DFT results

Formula	Case	Method	Remark	E_m of the Si–vacancy complex on Cu sites, ∥ [-101] [eV]	E_m of the Si–vacancy complex on Cu sites, ∥ [1-21] [eV]
Si diffusion along the coincidence interface of Cu(111) with Si-terminated 3C-SiC(111)	matched at 13:9 surface cells, rotated by 13.9°, SiC strained by -1.4% and -1.4%	DFT (PBEsol)	the same calculation in r2SCAN missed its lab check; an idealized interface	0.98	0.98